In4Sb2Se9 (Cm, #8) / PET-OMAD-S+D3(BJ) (machine-learned potential) / shear modulus (Hill average) 22.61 GPa / Young's modulus (Hill average) 58.69 GPa / Poisson's ratio (Hill average) 0.298
PbGeS2 (P4/mmm, #123) / GAM / shear modulus (Hill average) 31.63 GPa / Young's modulus (Hill average) 77.93 GPa / elastic constant C11 88.60 GPa / elastic constant C12 37.31 GPa / elastic constant C13 19.24 GPa